Computed values

Zr4NbN5 (R-3m), neutral H interstitial, 30-atom cell, from the pure elements
functional: r2SCAN
E_f: 1.37 eV

ZnCdV2O7 (C2)
functional: LDA
formation enthalpy: -2.19 eV atom⁻¹

Sc2RuCo (Fm-3m)
functional: r2SCAN
cell parameter a: 6.298 angstrom
density: 6.644 g/cm3
nearest-neighbor distance averaged over all atoms: 2.727 angstrom
min. internuclear distance: 2.727 angstrom

MnAuCuAl (F-43m)
functional: SOGGA
computed electronic band gap: 0.00 eV

HfZrAg (P4/mmm), (110) slab, film thickness 4.5 Å
functional: MS0
D(E) averaged from about 0.2 eV below to about 0.2 eV above E_F: 1.272 states/eV per atom

Y4PtIn3 (P4/mmm)
functional: PET-OMAD-S (machine-learned potential)
softest optical mode frequency at q = 0 (negative if unstable): 45.79 cm-1

CsNdHgSe3 (Cmcm), K substitutional on Cs (K_Cs), 1 of 6 replaced
functional: PBEsol
total spin moment m_s of the cell: 18 μ_B
largest atomic spin magnetic moment: 2.957 μ_B

Hf2ZrW3N6 (P3)
functional: HSE06
remark: doubtful: it includes the strain energy of another functional's geometry
enthalpy of mixing ΔH_mix from the P-6 end members HfWN2 and ZrWN2: 2.257 meV/atom